Computed values

r2SCAN+rVV10 predicts that NH4ZnBr3 in P1, #1 has an effective mass of holes at 21° to the a-axis of 2.0 m_0 and a hole effective mass along a direction 15° from [1−10] of 10 m_0.